Hf2ON2 in C2/m / HSE / calculated band-gap energy 3.11 eV
MnIr4Ga3 in #47 / r²SCAN / calculated band-gap energy 0.00 eV
Zr3CN2 in #71 / HSE / calculated band-gap energy 0.00 eV
Sr3US6 in R-3c / r²SCAN+rVV10 / calculated band-gap energy 1.00 eV